Calculated properties

r2SCAN+rVV10 predicts that zinc carbodiimide in R3̄m has a calculated density of 4.18 g cm⁻³ and an atomisation energy per atom of 4.88 eV/atom.

r2SCAN with independent particles and HSE06's gap predicts that Hg₈Sb₃O₄F₁₅ in P1 has an electronic contribution to the relative permittivity at the independent-particle level of 3.29, a variation of the optical absorption onset with polarisation of 0.27 eV, a maximum theoretical power conversion efficiency (PCE) of a solar absorber layer 500 nm thick of 1.9 % and a linear absorption coefficient at a wavelength of 589 nm of 0.00 per μm.

r2SCAN+rVV10 gives K₃SbTe₃ in R3m a total magnetic moment per atom of 0.0 μB per atom.

r2SCAN+rVV10 gives beryllium polyphosphate in C2/m (remark: without LO-TO splitting) an ω_max(Γ) of 1356 cm⁻¹.

r2SCAN predicts that TiMo₃B₄ in Amm2 has a calculated density of 7.67 g cm⁻³, an energy relative to competing phases of 5 meV per atom, an atomisation energy per atom of 6.48 eV/atom and a density of states at the Fermi level of 0.45 per eV per atom.

HSE06 predicts that CaZnGaSiP in P3m1 has a computed direct gap E_g^dir of 0.66 eV.

r2SCAN+rVV10 gives tantalum(IV) oxide in I4₁/amd a total magnetic moment per atom of 0.0 μB per atom.

r2SCAN+rVV10 predicts that BaZnV2O7 in P21/c has a volume of 14 Å^3/atom.